DFT results

Mg2SSe (Cm) / PBEsol / calculated band gap: 2.75 eV